DFT results

Formula	Space group	System	Method	Result
CdSc2O	R3m	on the lattice of MgSc2O	GGA-PBEsol	mean nearest-neighbor separation 2.453 Å; ⟨d_NN⟩ (Cd site, 12-fold coordination) 3.197 Å
ZnTiO3	Cmc21	+3% uniaxial strain along [010], other dimensions held	r²SCAN	mean nearest-neighbor separation 1.896 Å; shortest O nearest-neighbour distance 1.848 Å; first-shell O bond distance (max.) 2.203 Å
K2SeS	P63mc	+4.5% biaxial strain in the (0001) plane, other dimensions held	r²SCAN	mean nearest-neighbor separation 2.843 Å; shortest S nearest-neighbour distance 2.294 Å; first-shell S bond distance (max.) 2.294 Å
Rb2MgCdAs2	P-4m2	on the lattice of K2MgCdAs2	r²SCAN	mean nearest-neighbor separation 2.981 Å; ⟨d_NN⟩ (Rb site, 13-fold coordination) 3.655 Å